bare TiN(100) versus amorphous SiO2 with 4.1 OH per nm², initial uptake of tricarbonyl(trimethylenemethane)ruthenium after the inhibitor aniline (100 Pa; a full layer wherever it stays), precursor at 10 Pa / transition-state theory on r2SCAN+rVV10 (no better than guessing on published processes) (remark: this method missed its lab check on sticking probabilities; first steps on ideal surfaces, not a film's selectivity; one patch of a glass that a learned potential made; the reference surface relaxed to a lower form; the slab has a lower form; this approach missed its lab check on selectivity; uptake on TiN(100) is rough) / orders of magnitude in uptake-rate ratio, TiN(100) over SiO2, at 150 °C: -48.8